Computed values

In3P2Sb (P3m1), Ge substituting for Sb, under +2% of biaxial strain in the (0001) plane ({111} on the underlying cubic axes), 1 in 4
functional: DFT (PBEsol)
remark: doubtful: the moment doesn't fit the electron count, so bands are partly filled on this k-mesh
net spin moment of the cell: 0.631 μB
largest spin moment on one atom: 0.084 μB